Relaxed structures from a DFT study of interstitial O near the interface of Al2O3 on cation-terminated In0.5Ga0.5As(001)

They can include metastable forms and reference structures, such as a clean host or a free molecule. Learned potentials proposed many of the starting structures, and made any amorphous part.

A periodic cell (Al116As96Ga56H4In56O197, charge -2), relaxed in HSE06:
525
Lattice="11.849 11.7451 0 -11.849 11.7451 0 0.4268 0.5867 31.418" pbc="T T T"
In -5.351 5.618 0.05
In 0.421 11.915 0.017
Ga -2.763 3.137 0.114
O -3.974 10.546 0.092
O 7.934 10.667 0.109
In -11.347 11.878 0.068
Ga 2.673 14.98 0.201
Ga 2.579 3.482 0.294
In -0.435 6.602 0.273
In -0.492 18.363 0.297
In 6.022 6.131 0.4
In -5.678 11.783 0.436
In 6.151 11.805 0.449
Ga -3.396 15.457 0.436
Ga -8.934 9.183 0.846
Ga -2.874 9.259 0.84
Ga 2.906 9.217 0.881
Ga 8.985 9.338 0.871
O -4.806 16.331 1.235
As 4.372 16.493 1.539
As -1.61 4.735 1.684
As 4.027 4.947 1.696
As -4.247 13.476 1.737
As 7.634 13.564 1.683
As 1.677 1.719 1.824
As -4.333 7.472 1.766
As 1.657 13.421 1.839
As -1.602 16.554 1.776
As 1.531 19.239 1.821
As 1.459 7.572 1.872
As 7.492 7.721 1.92
As -1.328 10.801 1.871
As 10.574 10.825 1.904
As -7.433 10.667 1.993
As 4.427 10.687 2.036
In -5.873 15.245 2.818
In 0.038 3.246 3.14
In 0.04 14.997 3.112
In 5.919 15.043 3.095
Ga -2.857 12.099 3.239
Ga 3.096 17.865 3.199
Ga -2.973 6.107 3.277
In -5.862 9.008 3.276
In 0.024 9.2 3.341
Ga 9.021 12.14 3.257
Ga -2.997 17.918 3.289
In 0.099 20.895 3.329
Ga 2.873 6.199 3.368
In 5.972 9.124 3.443
Ga 2.988 12.146 3.411
Ga -8.807 12.182 3.411
As -7.36 13.712 4.649
As 1.67 16.419 4.649
As -1.546 1.881 4.745
As -4.337 4.654 4.722
As -7.517 7.641 4.742
As -1.58 7.631 4.714
As -4.25 10.563 4.668
As 7.635 10.654 4.748
As -1.563 13.622 4.708
As 4.447 13.598 4.747
As -4.368 16.43 4.698
As -1.56 19.419 4.723
As 1.564 4.666 4.763
As 4.287 7.675 4.803
As -10.147 10.603 4.789
As 1.666 10.594 4.822
In -5.871 12.1 6.074
In 0.082 17.93 6.111
In 0.049 0.346 6.163
Ga 3.033 3.235 6.173
Ga -2.936 3.265 6.224
In -5.885 6.179 6.17
In 0.014 6.187 6.197
In 5.954 6.178 6.172
Ga -8.82 9.137 6.242
Ga -2.93 9.114 6.172
Ga 8.965 9.146 6.198
In 0.016 12.118 6.158
In 6.013 12.091 6.2
Ga -2.955 15.032 6.17
Ga 3.02 15.019 6.181
Ga 2.999 9.145 6.288
As 7.563 7.668 7.636
As -7.422 10.63 7.636
As -1.552 10.6 7.626
As -4.279 13.509 7.635
As 1.652 13.541 7.648
As -1.532 16.483 7.616
As 1.656 1.785 7.657
As -1.566 4.728 7.687
As 4.364 4.724 7.659
As 1.618 7.644 7.691
As -4.291 7.651 7.653
As 4.409 10.624 7.684
As 10.322 10.618 7.66
As 7.583 13.534 7.711
As 4.381 16.473 7.664
As 1.646 19.386 7.654
In 0.054 3.245 9.115
Ga -2.919 6.2 9.128
Ga 3.013 6.178 9.119
In -5.873 9.137 9.111
In 0.019 9.136 9.111
In 5.984 9.123 9.125
Ga -8.82 12.06 9.103
Ga -2.908 12.054 9.101
Ga 3.017 12.079 9.119
Ga 8.962 12.055 9.144
In -5.865 14.996 9.087
In 0.045 15.009 9.096
In 5.978 15.019 9.135
Ga -2.893 17.947 9.078
Ga 3.02 17.934 9.114
In 0.049 20.865 9.101
As -4.266 4.739 10.605
As 1.636 4.734 10.586
As -1.536 7.643 10.603
As 4.399 7.624 10.586
As -10.205 10.588 10.566
As -4.258 10.575 10.586
As 1.631 10.597 10.568
As 7.594 10.571 10.598
As -7.456 13.536 10.574
As -1.526 13.515 10.578
As 4.387 13.542 10.593
As 10.332 13.518 10.613
As -4.253 16.475 10.554
As 1.638 16.484 10.575
As -1.526 19.383 10.584
As 4.402 19.378 10.584
Ga -2.878 3.272 12.042
Ga 3.014 3.265 12.01
Ga 2.984 9.085 11.983
Ga 8.947 9.079 12.048
In -5.824 12.091 12.021
In 6.027 12.09 12.029
Ga -2.88 15.018 12.014
Ga 3.006 15.022 12.016
Ga 2.987 20.829 11.989
In -5.834 6.204 12.092
In 0.068 6.19 12.088
In 6.029 6.184 12.065
Ga -2.914 9.088 12.054
In 11.922 12.037 12.08
In 0.058 12.05 12.072
In 0.07 17.937 12.081
As 4.384 10.549 13.367
As -7.463 10.551 13.369
As 1.643 1.846 13.498
As 4.405 4.698 13.49
As -1.549 10.536 13.511
As 10.306 10.527 13.513
As -4.238 13.588 13.492
As 1.636 13.595 13.495
As 7.611 13.583 13.506
As -1.5 16.432 13.546
As 4.398 16.448 13.502
As -1.499 4.69 13.562
As -4.214 7.622 13.601
As 1.65 7.677 13.561
As -4.211 19.357 13.585
As 1.65 19.421 13.562
Ga -8.786 12.049 14.772
Ga 3.062 12.052 14.765
Ga 3.044 6.153 14.945
In -5.878 9.181 14.895
In 5.976 9.172 14.883
Ga -2.876 12.08 14.905
Ga 8.979 12.072 14.91
In -5.888 14.979 14.993
In 5.96 14.981 14.999
Ga 3.038 17.902 14.953
In 0.077 3.258 15.095
Ga -2.839 6.101 15.086
In -0.053 9.034 15.055
In 0.074 15.009 15.09
Ga -2.838 17.842 15.076
In -0.049 20.776 15.062
As -10.259 10.73 16.23
As 1.59 10.731 16.22
As -4.405 10.792 16.318
As 7.449 10.779 16.316
As 4.521 13.246 16.329
As -7.33 13.251 16.33
As 4.501 7.599 16.376
As 4.497 19.346 16.382
As 1.76 4.729 16.498
As -1.478 13.384 16.487
As 10.374 13.377 16.495
As -4.219 16.314 16.526
As 7.63 16.312 16.534
As 1.76 16.472 16.499
As -1.455 7.471 16.682
As -1.455 19.211 16.68
Ga 2.896 9.079 17.405
Ga 2.895 20.823 17.416
Ga -3.094 9.129 17.491
Ga 8.762 9.126 17.5
Ga -8.771 14.674 17.631
Ga 3.086 14.674 17.63
In -5.446 6.47 17.797
In 6.407 6.471 17.794
In 0.412 0.523 18.02
In 0.412 12.276 18.004
Ga -2.979 14.6 18.003
Ga 8.873 14.595 18.009
O 1.542 8.015 18.16
O 1.541 19.757 18.168
In 0.498 6.21 18.314
In -5.753 12.161 18.281
In 6.109 12.154 18.277
In 0.495 17.953 18.31
O -4.471 8.18 18.383
O 7.388 8.174 18.392
O 1.637 2.136 18.586
O 1.642 13.881 18.58
O -3.976 13.247 18.908
O 7.878 13.244 18.922
O -7.498 15.083 18.944
O 4.36 15.086 18.943
H -2.22 3.749 19.029
H -2.223 15.501 19.021
O -9.006 10.024 19.101
O 2.848 10.03 19.089
O -3.071 10.16 19.118
O 8.783 10.162 19.127
O 3.406 6.02 19.517
O 3.411 17.771 19.52
Al 1.395 8.997 19.596
O -7.489 12.448 19.586
O 4.377 12.449 19.582
Al 1.394 20.733 19.608
O -6.094 10.261 19.681
O 5.764 10.257 19.68
O 0.759 4.627 19.762
Al 4.61 4.836 19.793
Al -4.604 9.306 19.758
O -0.304 9.338 19.847
Al 7.253 9.301 19.766
O 0.765 16.375 19.757
Al 4.613 16.585 19.796
O -5.755 17.58 19.779
O 6.097 17.582 19.784
O -0.163 11.763 19.918
O 11.683 11.768 19.939
O -0.299 21.088 19.861
Al 1.193 2.963 20.077
Al -1.618 10.635 20.118
Al 10.232 10.635 20.136
Al 4.083 10.793 20.139
Al 1.195 14.71 20.068
Al -7.775 10.793 20.151
O -0.027 6.951 20.458
O -0.019 18.702 20.463
Al -7.435 13.992 20.569
Al 4.425 13.995 20.567
Al -3.789 13.209 20.728
Al 8.066 13.213 20.742
O -0.338 2.497 20.816
O -0.343 14.243 20.793
O 2.317 8.317 20.942
O -5.534 13.937 20.865
O 6.327 13.946 20.885
Al 3.144 6.809 21
Al 3.145 18.557 21.005
O 2.312 20.063 20.96
O 2.644 2.932 21.091
O -2.229 12.222 21.084
O 9.624 12.225 21.116
O 2.647 14.679 21.083
Al 0.502 5.512 21.246
O -4.614 8.203 21.18
O 7.239 8.199 21.19
Al 0.508 17.258 21.243
Al -0.799 8.334 21.331
Al -0.792 20.08 21.344
Al -5.608 6.706 21.358
Al 6.245 6.7 21.355
O -2.221 9.531 21.4
O -7.045 15.757 21.37
O 4.805 15.759 21.372
O -2.217 21.267 21.407
O -3.233 14.826 21.474
O 8.621 14.831 21.491
Al -0.381 12.585 21.61
Al 11.468 12.586 21.636
O -8.615 10.615 21.805
O 3.24 10.613 21.789
Al -1.504 3.276 21.94
O -4.457 11.903 21.876
O 7.399 11.914 21.897
Al -1.507 15.021 21.925
Al -5.095 15.409 21.885
Al 6.76 15.42 21.901
O 2.165 5.658 21.988
O 4.602 6.919 21.982
O 2.168 17.402 21.987
O 4.599 18.67 21.987
O -7.495 12.924 22.149
O 4.368 12.927 22.141
O -0.843 4.901 22.228
O -0.835 16.642 22.22
O 1.303 12.662 22.347
O -4.86 17.158 22.325
O 6.979 17.168 22.339
Al 3.114 4.079 22.441
O -10.552 12.661 22.383
Al 3.112 15.824 22.434
O -1.91 7.377 22.454
Al -3.314 8.532 22.477
O 0.392 9.02 22.508
Al 2.206 9.241 22.466
O -1.898 19.118 22.465
Al -3.306 20.272 22.487
O 0.386 20.777 22.534
Al 2.201 20.989 22.483
Al -5.815 12.8 22.577
Al 6.045 12.82 22.59
Al -2.81 11.446 22.759
Al 9.03 11.468 22.798
Al -8.927 12.108 22.814
Al 2.927 12.11 22.783
O -0.924 11.399 22.968
O 10.915 11.413 23.016
O -0.79 2.296 23.237
O -0.786 14.037 23.214
O -5.271 14.396 23.313
O 6.58 14.419 23.341
Al -1.527 6.022 23.486
Al -1.506 17.759 23.489
O 1.645 3.74 23.599
O 2.927 8.085 23.622
O -3.27 9.935 23.642
O 1.65 15.479 23.595
O 2.925 19.833 23.639
O 4.203 4.749 23.692
O 8.592 9.933 23.654
O 4.202 16.494 23.686
Al 1.092 2.049 23.788
Al 3.846 6.548 23.803
O -4.214 7.661 23.805
Al 0.003 10.194 23.792
Al 1.089 13.788 23.756
Al 3.841 18.293 23.815
O -4.193 19.388 23.816
Al 0 21.947 23.826
O -2.934 12.859 23.889
O 8.892 12.887 23.937
Al -4.515 5.96 24.026
Al -4.472 17.677 24.007
O 1.828 10.302 24.054
O 1.832 22.056 24.075
O -2.852 5.149 24.218
O -2.826 16.867 24.203
O -5.613 12.159 24.336
O 6.239 12.175 24.34
O -9 13.04 24.346
O 2.856 13.023 24.316
O -0.055 6.342 24.433
O -0.044 18.078 24.448
Al -4.438 13.467 24.526
Al 7.386 13.496 24.585
Al 1.226 5.094 24.726
Al 1.23 16.822 24.74
O 5.307 18.538 24.748
O 5.299 6.784 24.759
Al -1.491 13.391 24.884
Al 10.357 13.407 24.897
Al -3.656 8.911 25.072
Al 8.225 8.904 25.086
Al 2.433 8.953 25.088
Al 2.439 20.703 25.106
O 0.287 1.436 25.226
O 2.671 5.927 25.243
O -0.808 9.506 25.184
O 0.292 13.137 25.174
Al 5.08 16.406 25.238
O -4.997 16.515 25.21
O 6.845 16.518 25.229
O -0.78 21.281 25.249
Al -6.762 16.451 25.256
O 2.673 17.66 25.253
O -5.475 9.521 25.387
O 6.399 9.499 25.371
O -2.353 7.522 25.535
O -2.322 19.279 25.536
Al -3.27 4.125 25.705
Al -0.418 7.746 25.7
Al -3.253 15.842 25.698
Al -0.402 19.485 25.722
O -1.568 3.346 25.767
Al -5.728 11.215 25.843
Al 6.141 11.189 25.816
Al 3.769 13.184 25.839
O -1.541 15.059 25.772
Al -6.428 8.139 25.916
Al 5.426 8.132 25.911
Al -8.11 13.244 25.88
O 4.69 14.756 25.923
O -3.943 14.216 25.959
O 7.883 14.247 26.041
O -7.194 14.812 25.971
O 1.274 8.293 26.203
O 3.757 8.73 26.204
O -2.058 12.195 26.232
O 1.284 20.031 26.217
O 3.755 20.487 26.228
O 1.076 4.29 26.3
O 9.798 12.231 26.261
O 1.084 16.008 26.305
O -7.218 11.844 26.517
O 4.632 11.765 26.466
Al -1.537 10.465 26.644
O -3.231 9.666 26.653
O 8.628 9.691 26.666
Al 10.322 10.494 26.707
Al 0.776 1.041 26.84
Al 0.819 12.717 26.766
O 4.57 5.385 26.926
O 4.573 17.079 26.901
Al 2.668 5.094 27.013
O -0.683 6.547 27.045
O 0.311 11.095 26.956
Al 2.657 16.813 27.034
Al -0.393 3.659 27.078
Al -2.447 6.635 27.054
O -5.249 7.437 27.083
O 6.579 7.493 27.132
O -9.42 13.242 27.11
O 2.462 13.179 27.062
Al -0.368 15.334 27.098
O -0.668 18.301 27.08
Al -2.431 18.382 27.057
O 0.285 22.915 27.073
O -3.093 5.022 27.249
O -4.851 12.022 27.194
O 7.007 12.021 27.163
O -3.095 16.79 27.188
Al -3.336 13.009 27.339
Al 8.503 13.009 27.35
Al 2.654 8.062 27.588
Al 2.614 19.807 27.609
Al 4.915 15.359 27.704
O -0.21 13.713 27.809
Al -6.94 15.441 27.752
O -0.266 2.065 27.861
O 1.951 6.434 27.969
Al -4.194 8.823 28.013
Al 7.644 8.856 28.017
O 1.935 18.157 27.992
O -0.99 9.377 28.117
Al 5.625 18.044 28.131
O 3.142 3.814 28.202
Al 5.645 6.346 28.205
O 3.174 15.498 28.167
O -1.012 21.215 28.237
Al 5.476 12.004 28.323
Al -6.387 12.147 28.341
Al 0.293 6.197 28.444
O 4.195 7.563 28.418
O -5.768 9.653 28.428
O 6.039 9.776 28.394
O 4.985 13.767 28.398
O -3.176 14.389 28.404
O -2.965 19.249 28.42
O 4.184 19.272 28.403
O -2.968 7.444 28.464
Al 0.447 10.283 28.483
O -6.908 13.862 28.478
O 8.82 14.396 28.519
O 6.301 16.326 28.459
O -5.545 16.394 28.492
Al 0.274 17.886 28.493
Al 0.389 22.163 28.635
O -0.09 4.49 28.665
O 2.03 9.465 28.668
Al 3.172 13.621 28.693
Al -8.74 13.723 28.744
Al 8.04 15.947 28.722
Al -3.762 15.972 28.698
O -0.039 16.153 28.684
O 1.987 21.267 28.685
O -2.511 12.045 28.804
O 9.28 12.047 28.796
O 3.773 11.827 29.07
O -8.098 11.909 29.117
Al -1.046 12.94 29.212
Al 10.592 13.154 29.222
Al -6.641 8.534 29.425
Al -1.831 8.472 29.427
Al 5.188 8.628 29.406
O -3.355 9.526 29.445
O 8.422 9.518 29.504
Al -1.865 20.212 29.462
O 0.086 11.57 29.623
O -0.364 7.198 29.668
Al -8.785 10.482 29.739
Al -3.718 11.179 29.748
O -0.387 18.931 29.691
O -0.066 23.531 29.729
O -5.667 7.072 29.76
O 6.176 7.209 29.826
Al 3.011 10.483 29.776
Al 8.118 11.182 29.782
O -5.289 12.021 29.805
O 6.557 12.026 29.825
O 1.745 2.161 29.908
O 1.923 13.829 29.91
Al 0.626 3.539 30.013
Al 0.703 15.148 30.006
O -3.142 16.581 30.174
O -3.53 4.731 30.443
O -0.595 14.02 30.542
O -0.965 2.684 30.558
O -7.654 9.373 30.571
O 4.178 9.397 30.601
H 4.272 15.009 30.745
H -7.755 15.235 30.746
O 1.525 16.316 31.028
O 1.385 4.708 31.057
O -1.427 8.769 31.165
O -9.68 10.806 31.218
O -1.451 20.548 31.196
O 2.179 10.847 31.27
